Crystal	Symmetry	System	Theory	Remark	Result
tetragonal WO₂Br₂	P4/mmm, tetragonal	-	mBEEF	-	average volume per atom 24.7 Å³/atom
hexagonal Au₂PbGa₂	P6₃/mmc, hexagonal	-	DFT-HSE06	without LO-TO splitting	highest Γ-point phonon frequency 162 1/cm
CTe2	Pbcn	-	evGW0@r2SCAN	-	calculated smallest direct gap 2.056 eV
cubic CdMnAu₂	Fm3̄m, cubic	-	DFT-PBEsol	-	E_f -0.05 eV per atom
tetragonal O	P4₁2₁2, tetragonal	at p = 2 GPa	DFT (LDA)	-	magnetic moment per atom 0.96 Bohr magnetons per atom
AlWTiHf2N5	Imm2	-1% uniaxial strain along [010]	WC	-	near-Fermi-level density of states (DOS, window half-width ≈ 0.2 eV) 0.370 states/eV per atom
orthorhombic MoSi₃C₄	Pmm2, orthorhombic	ordered, space group Pm	DFT-HSE06	doubtful: it includes the strain energy of another functional's geometry	configurational energy (Pmm2 ordering taken as zero) 0.008 meV/atom
tetragonal LuTeSe₂O	P4/nmm, tetragonal	-	DFT-r2SCAN	-	E_f -1.61 eV per atom
V6RuCo	Pm-3	-	vdW-DF-C09	doubtful: it includes the strain energy of another functional's geometry	E_f -0.24 eV per atom
MgHg2Zn3Te6	Pmm2	-	DFT-r2SCAN	-	average volume per atom 31.6 Å³/atom
tetragonal ordered In₀.₈Ga₀.₂N	I4/m, tetragonal	-0.8% uniaxial deformation along [100]	DFT-r2SCAN	-	energy relative to the unstrained structure 0.630 meV/atom; uniaxial stress (+ tensile, − compressive) -1.946 GPa
As2Sb2STe5	-	sheet	DFT-PBEsol	-	CBM depth below vacuum 4.26 eV
trigonal ordered Hf₀.₇₅Ti₀.₂₅S₀.₅Se₁.₅	P3m1, trigonal	-	r2SCAN0	-	calculated smallest direct gap 1.690 eV
cubic LiLuPtGe	F4̄3m, cubic	-	DFT-r2SCAN	without LO-TO splitting	highest Γ-point phonon frequency 336 1/cm
monoclinic Sn₂PtSe₆	C2/m, monoclinic	(001) biaxial strain, ε = +2%	HSEsol	-	calculated electronic band gap 0.84 eV
monoclinic Hf₄Zn₂Sn₅	P2/m, monoclinic	-	DFT-HSE06	-	E_f -0.18 eV per atom
rhombohedral Li₂InBiBr₆	R3̄, rhombohedral	-	MACE-MPA-0 (machine-learned potential)	-	bulk elastic modulus 14 GPa
monoclinic WAg₂Ni₂	C2/m, monoclinic	-	OFR2	-	near-Fermi-level density of states (DOS, window half-width ≈ 0.2 eV) 0.395 states/eV per atom
rhombohedral SrB₂PbSe₆	R3̄, rhombohedral	-	DFT-PBEsol	-	calculated electronic band gap 0.00 eV
tetragonal KBa₂PtO₆	P4/mmm, tetragonal	-	SevenNet-0 (machine-learned potential)	-	E_f -1.17 eV per atom
cubic Li₂ZnTi₃O₈	P2₁3, cubic	(001) biaxial strain, ε = +0.8%	DFT-PBEsol	without LO-TO splitting	highest Γ-point phonon frequency 712 1/cm
RuAsSe	P21/c	on the lattice of FeAsSe	DFT-PBEsol	-	calculated electronic band gap 0.80 eV
cubic LiTlGeF₆	F4̄3m, cubic	-	PET-MAD-S 1.6 (machine-learned potential)	-	average volume per atom 14.2 Å³/atom
monoclinic ordered CBr₀.₅Cl₀.₅	C2/c, monoclinic	-	r2SCAN+D3(BJ)	-	E_f -0.06 eV per atom